{"compound": "amorphous InGaZnO_x (In/Ga/Zn molar ratio 2/2/1)", "system": "O atom (neighbours Ga at 1.85 Å (which has 4 O), Ga at 1.85 Å (4 O), In at 2.15 Å (5 O)), quenched sample no. 4, free of defects, convolved with a 1 eV broadening function, energies calibrated on the observed peak of ZnO", "method": "r2SCAN with a full core hole", "remark": "not checked against measurements; a learned potential made the glass", "O K-edge absorption intensity at the top of peak 1 of 4 (as a cross section) [Mb]": 1.05, "oxygen K-edge photoabsorption cross section at peak 2 of 4 [Mb]": 0.92, "peak absorption cross section σ_peak at the oxygen K edge (3rd peak out of 4) [Mb]": 0.72, "O K-edge XAS intensity at the top of peak 4 of 4 (as a cross section) [Mb]": 0.43}